Calculated properties

According to r²SCAN+rVV10, a 3-atom W cluster on monolayer MoTe2 (lowest form found, unreacted with the surface) (remark: this method missed its lab check; the flat form isn't level) has an energy per atom relative to the bulk metal of 4.60 eV and a binding energy per atom against free atoms (positive if bound) of 3.75 eV.

According to rev-vdW-DF2, a 4-atom Ta cluster on α-cristobalite SiO2(101) with 4.9 single silanols per nm² (lowest form found, unreacted with the surface) (remark: the same calculation in r2SCAN+rVV10 missed its lab check; rests on an intact structure that is metastable against reacting with the surface) has an energy per atom relative to the bulk metal of 3.43 eV and a binding energy per atom against free atoms (positive if bound) of 4.82 eV.

According to GGA-PBEsol, Cu_2 supported on Ge(100)(2×1)-H, two H per dimer (one on each dimer atom) (lowest-energy isomer identified, without surface reaction) (remark: the same calculation in r2SCAN+rVV10 missed its lab check; rests on an intact structure that is metastable against reacting with the surface) has an energy per atom relative to the bulk metal of 1.55 eV and a binding energy per atom against free atoms (positive if bound) of 2.53 eV.

At the r²SCAN+rVV10 level, 5-atom Pd cluster on the Co(0001) surface (lowest-energy isomer identified, without surface reaction) (remark: this method missed its lab check; a larger cell may hold a lower, longer shape; this method wrongly makes the bulk metal magnetic) shows an energy per atom relative to the bulk metal of 0.20 eV.

At the GGA-PBEsol level, Cu5/Si₀.₅Ge₀.₅(100)-(2×1):H (one H per surface dimer atom) (lowest-energy isomer identified, without surface reaction) (remark: the same calculation in r2SCAN+rVV10 missed its lab check; rests on an intact structure that is metastable against reacting with the surface) shows an energy per atom relative to the bulk metal of 1.14 eV, a binding energy per atom against free atoms (positive if bound) of 2.94 eV and an energy to split into adsorbed clusters of 3 and 2 atoms of 0.93 eV.

According to GGA-PBEsol, a 4-atom Mo cluster on bare monoclinic HfO2(-111) (lowest form found, unreacted with the surface) (remark: the same calculation in r2SCAN+rVV10 missed its lab check) has an energy per atom relative to the bulk metal of 2.60 eV, a binding energy per atom against free atoms (positive if bound) of 4.52 eV and an energy to split into adsorbed clusters of 2 and 2 atoms of 3.09 eV.

At the rev-vdW-DF2 level, W_2 cluster on β-Si₃N₄(101̄0) with 4.5 NH₂ and 4.5 NH groups per nm² (lowest-energy isomer identified, without surface reaction) (remark: the same calculation in r2SCAN+rVV10 missed its lab check; may include a change of the surface itself) shows an energy per atom relative to the bulk metal of 4.98 eV and a binding energy per atom against free atoms (positive if bound) of 3.76 eV.

According to GGA-PBEsol, Pd_3 on Si(111) terminated with 1 ML CH₃, counted as one CH₃ per top Si atom (lowest-energy isomer identified, without surface reaction) (remark: the same calculation in r2SCAN+rVV10 missed its lab check; rests on an intact structure that is metastable against reacting with the surface) has an energy per atom relative to the bulk metal of 2.25 eV and a binding energy per atom against free atoms (positive if bound) of 2.19 eV.

At the r²SCAN+rVV10 level, a 6-atom Ta cluster on a free monolayer of MoS2, with one top S in 16 missing (lowest form found, unreacted with the surface) (remark: this method missed its lab check; rests on an intact structure that is metastable against reacting with the surface) shows an energy per atom relative to the bulk metal of 2.16 eV and a binding energy per atom against free atoms (positive if bound) of 6.15 eV.

According to rev-vdW-DF2, a 6-atom W cluster on monolayer MoSe2 (lowest form found, unreacted with the surface) (remark: the same calculation in r2SCAN+rVV10 missed its lab check) has an energy per atom relative to the bulk metal of 3.15 eV and a binding energy per atom against free atoms (positive if bound) of 5.58 eV.

According to r²SCAN+rVV10, a 4-atom Au nanocluster on a single-layer 1T-HfS₂ nanosheet (lowest-energy isomer identified, without surface reaction) (remark: this method missed its lab check) has an energy per atom relative to the bulk metal of 1.49 eV, a binding energy per atom against free atoms (positive if bound) of 2.33 eV and an energy to split into adsorbed clusters of 2 and 2 atoms of 1.39 eV.

At the GGA-PBEsol level, a 6-atom Ru cluster on bare IrO2(110) (lowest form found, unreacted with the surface) (remark: the same calculation in r2SCAN+rVV10 missed its lab check; the thin slab distorts) shows an energy per atom relative to the bulk metal of 1.40 eV, a binding energy per atom against free atoms (positive if bound) of 6.37 eV, an energy to split into adsorbed clusters of 4 and 2 atoms of 1.97 eV and an energy to split into adsorbed clusters of 3 and 3 atoms of 3.43 eV.

According to GGA-PBEsol, tungsten cluster (n = 4) on a monolayer WSe₂ support (lowest-energy isomer identified, without surface reaction) (remark: the same calculation in r2SCAN+rVV10 missed its lab check) has an energy per atom relative to the bulk metal of 3.98 eV and a binding energy per atom against free atoms (positive if bound) of 5.16 eV.

According to r²SCAN+rVV10, a 5-atom Co cluster on Ta(110) (lowest form found, unreacted with the surface) (remark: this method missed its lab check; its magnetic state differs between methods; the reference is hcp Co, though this method puts fcc lower) has an energy per atom relative to the bulk metal of 0.18 eV.

At the RPBE level, a 2-atom Pd cluster on bare TiN(100) (lowest form found, unreacted with the surface) (remark: the same calculation in r2SCAN+rVV10 missed its lab check; this method wrongly makes the bulk metal magnetic) shows an energy per atom relative to the bulk metal of 1.00 eV.

At the r²SCAN+rVV10 level, a 3-atom Mo cluster on hydroxylated α-Al₂O₃(0001), with 15.3 bridging OH per nm² (lowest-energy isomer identified, without surface reaction) (remark: this method missed its lab check) shows an energy per atom relative to the bulk metal of 3.87 eV and a binding energy per atom against free atoms (positive if bound) of 2.11 eV.